Computed values

amorphous indium gallium zinc oxide (In:Ga:Zn = 2:1:3 in atomic ratio) with interstitial hydrogen, 28 sampled electron trap sites, E$_F$ at the CBM by HSE06 (remark: a learned potential made the glass) => percentage of sites with q = +1 as the lowest-energy charge state 100 %
H interstitial in amorphous In-Ga-O (In:Ga = 1:5), 31 sampled electron trap sites, E$_F$ at the CBM by HSE06 (relaxed in HSE06) (remark: a learned potential made the glass) => percentage of sites with q = +1 as the lowest-energy charge state 94 %, percentage of sites with q = -1 as the lowest-energy charge state 6 %
V_OH defect (one H inside an O vacancy) in a-In-Ga-Zn-O with In:Ga:Zn = 1:4:1, 24 sampled electron trap sites, E$_F$ at the CBM by HSE06 (relaxed in HSE06) (remark: a learned potential made the glass; not checked against measurements) => percentage of sites with q = +1 as the lowest-energy charge state 100 %
H at an O vacancy site in amorphous In Ga oxide with In and Ga in the atomic ratio 2:1, 17 sampled electron trap sites, E$_F$ at the CBM by HISS (remark: a learned potential made the glass; not checked against measurements) => percentage of sites with q = +1 as the lowest-energy charge state 100 %
V_OH defect (one H inside an O vacancy) in a-In-Ga-Zn-O with In:Ga:Zn = 4:2:3, 17 sampled electron trap sites, E$_F$ at the CBM by HISS (remark: a learned potential made the glass; not checked against measurements) => percentage of sites with q = +1 as the lowest-energy charge state 100 %
amorphous indium gallium zinc oxide (In:Ga:Zn = 2:3:1 in atomic ratio) with interstitial hydrogen, 32 sampled electron trap sites, E$_F$ at the CBM by DD-PBE0 (remark: a learned potential made the glass) => percentage of sites with q = +1 as the lowest-energy charge state 72 %, percentage of sites with q = -1 as the lowest-energy charge state 28 %
H interstitial defect in a low-density amorphous InGaZnO$_4$ network (4.75 g cm⁻³), 30 sampled electron trap sites, E$_F$ at the CBM by HSE06 (relaxed in HSE06) (remark: a learned potential made the glass) => percentage of sites with q = +1 as the lowest-energy charge state 90 %, percentage of sites with q = -1 as the lowest-energy charge state 10 %
V_OH defect (one H inside an O vacancy) in a-In-Sn-Zn-O with In:Sn:Zn = 3:1:2, 10 sampled electron trap sites, E$_F$ at the CBM by HSE06 (relaxed in HSE06) (remark: a learned potential made the glass; not checked against measurements) => percentage of sites with q = +1 as the lowest-energy charge state 100 %
interstitial H in amorphous In-Ga-Zn oxide (In:Ga:Zn = 3:1:1), 32 sampled sites that can trap electrons, Fermi level at the conduction band minimum by DD-PBE0 (remark: a learned potential made the glass) => percentage of sites with q = +1 as the lowest-energy charge state 100 %
amorphous indium gallium zinc oxide (In:Ga:Zn = 1:3:6 in atomic ratio) with interstitial hydrogen, 32 sampled electron trap sites, E$_F$ at the CBM by r²SCAN (remark: a learned potential made the glass) => percentage of sites with q = +1 as the lowest-energy charge state 100 %
amorphous indium gallium zinc oxide (In:Ga:Zn = 3:2:1 in atomic ratio) with interstitial hydrogen, 32 sampled electron trap sites, E$_F$ at the CBM by r²SCAN (remark: a learned potential made the glass) => percentage of sites with q = +1 as the lowest-energy charge state 100 %
V_OH defect (one H inside an O vacancy) in a-In-Ga-Zn-O with In:Ga:Zn = 10:1:1, 18 sampled electron trap sites, E$_F$ at the CBM by HSE06 (remark: a learned potential made the glass; not checked against measurements) => percentage of sites with q = +1 as the lowest-energy charge state 100 %
H interstitial in amorphous Ga-Zn-O (Ga:Zn = 2:1), 32 sampled electron trap sites, E$_F$ at the CBM by r²SCAN (remark: a learned potential made the glass) => percentage of sites with q = +1 as the lowest-energy charge state 100 %
V_OH defect (one H inside an O vacancy) in a-In-Ga-Zn-O with In:Ga:Zn = 2:1:2, 19 sampled electron trap sites, E$_F$ at the CBM by DD-PBE0 (remark: a learned potential made the glass; not checked against measurements) => percentage of sites with q = +1 as the lowest-energy charge state 100 %
H interstitial in amorphous Ga-Zn-O (Ga:Zn = 1:5), 28 sampled electron trap sites, E$_F$ at the CBM by HISS (remark: a learned potential made the glass) => percentage of sites with q = +1 as the lowest-energy charge state 86 %, percentage of sites with q = -1 as the lowest-energy charge state 14 %
an O vacancy holding one H in amorphous In-Ga-Zn oxide (In:Ga:Zn = 5:1:6), 20 sampled sites that can trap electrons, Fermi level at the conduction band minimum by r²SCAN (remark: a learned potential made the glass; not checked against measurements) => percentage of sites with q = +1 as the lowest-energy charge state 100 %
an O vacancy holding one H in amorphous Ga-Zn oxide (Ga:Zn = 5:1), 24 sampled sites that can trap electrons, Fermi level at the conduction band minimum by HSE06 (remark: a learned potential made the glass; not checked against measurements) => percentage of sites with q = +1 as the lowest-energy charge state 67 %, percentage of sites with q = -1 as the lowest-energy charge state 33 %
interstitial H in amorphous In-Ga-Zn oxide (In:Ga:Zn = 3:1:2), 28 sampled sites that can trap electrons, Fermi level at the conduction band minimum by HSE06 (remark: a learned potential made the glass) => percentage of sites with q = +1 as the lowest-energy charge state 100 %
H at an O vacancy site in amorphous In Ga oxide with In and Ga in the atomic ratio 3:1, 16 sampled electron trap sites, E$_F$ at the CBM by HISS (remark: a learned potential made the glass; not checked against measurements) => percentage of sites with q = +1 as the lowest-energy charge state 94 %, percentage of sites with q = -1 as the lowest-energy charge state 6 %
H interstitial in amorphous In-Zn-O (In:Zn = 5:1), 28 sampled electron trap sites, E$_F$ at the CBM by r²SCAN (remark: a learned potential made the glass) => percentage of sites with q = +1 as the lowest-energy charge state 100 %
an O vacancy holding one H in amorphous In-Ga-Zn oxide (In:Ga:Zn = 1:1:2), 24 sampled sites that can trap electrons, Fermi level at the conduction band minimum by HISS (remark: a learned potential made the glass; not checked against measurements) => percentage of sites with q = +1 as the lowest-energy charge state 79 %, percentage of sites with q = -1 as the lowest-energy charge state 21 %
V_OH defect (one H inside an O vacancy) in a-In-Ga-Zn-O with In:Ga:Zn = 5:1:3, 12 sampled electron trap sites, E$_F$ at the CBM by HSE06 (remark: a learned potential made the glass; not checked against measurements) => percentage of sites with q = +1 as the lowest-energy charge state 100 %
H interstitial in amorphous Ga-Zn-O (Ga:Zn = 1:2), 28 sampled electron trap sites, E$_F$ at the CBM by HSE06 (remark: a learned potential made the glass) => percentage of sites with q = +1 as the lowest-energy charge state 100 %
H interstitial in amorphous In-Ga-O (In:Ga = 1:1), 30 sampled electron trap sites, E$_F$ at the CBM by HSE06 (relaxed in HSE06) (remark: a learned potential made the glass) => percentage of sites with q = +1 as the lowest-energy charge state 100 %
an O vacancy holding one H in amorphous In-Zn oxide (In:Zn = 1:3), 21 sampled sites that can trap electrons, Fermi level at the conduction band minimum by r²SCAN (remark: a learned potential made the glass; not checked against measurements) => percentage of sites with q = +1 as the lowest-energy charge state 100 %
amorphous indium gallium zinc oxide (In:Ga:Zn = 1:1:4 in atomic ratio) with interstitial hydrogen, 24 sampled electron trap sites, E$_F$ at the CBM by HSE06 (remark: a learned potential made the glass) => percentage of sites with q = +1 as the lowest-energy charge state 96 %, percentage of sites with q = -1 as the lowest-energy charge state 4 %
an O vacancy holding one H in amorphous In2O3, 8 sampled sites that can trap electrons, Fermi level at the conduction band minimum by HISS (remark: a learned potential made the glass; not checked against measurements) => percentage of sites with q = +1 as the lowest-energy charge state 100 %
H_O (one H on an O site) in amorphous Ga$_2$O$_3$, 24 sampled electron trap sites, E$_F$ at the CBM by HSE06 (remark: a learned potential made the glass; not checked against measurements) => percentage of sites with q = +1 as the lowest-energy charge state 58 %, percentage of sites with q = -1 as the lowest-energy charge state 42 %
H interstitial in amorphous In-Zn-O (In:Zn = 1:5), 24 sampled electron trap sites, E$_F$ at the CBM by HISS (remark: a learned potential made the glass) => percentage of sites with q = +1 as the lowest-energy charge state 100 %
interstitial H in amorphous In-Ga-Zn oxide (In:Ga:Zn = 2:2:1), 29 sampled sites that can trap electrons, Fermi level at the conduction band minimum by HSE06 (relaxed in HSE06) (remark: a learned potential made the glass) => percentage of sites with q = +1 as the lowest-energy charge state 97 %, percentage of sites with q = -1 as the lowest-energy charge state 3 %
V_OH defect (one H inside an O vacancy) in a-In-Ga-Zn-O with In:Ga:Zn = 2:1:1, 24 sampled electron trap sites, E$_F$ at the CBM by HSE06 (remark: a learned potential made the glass; not checked against measurements) => percentage of sites with q = +1 as the lowest-energy charge state 100 %